| formula | case | theory | remark | leaving-group distance d(Nb–O_lg) at the attacked Nb [angstrom] | internuclear distance r between the attacked niobium and the sulfur of the attacking molecule [angstrom] | distance between the S of the molecule and the transferred H [angstrom] | distance d(O–H) between the leaving and transferred atoms [angstrom] |
|---|---|---|---|---|---|---|---|
| amorphous-phase Nb₂O₅ | reaction Nb-O + H2S → Nb-SH + H-O of one molecule with one Nb-O bond, transition structure for attack on a 3.39 Å bond picked for a low-energy TS, target Nb 5-fold coordinated by O, leaving O 2-fold by Nb at 113° and 134° to the bond | r2SCAN+rVV10 | a learned potential made the glass; other bonds change too; the attacked bond doesn't fully break; a higher saddle may lie on the way | 3.48 | 2.79 | 1.46 | 1.38 |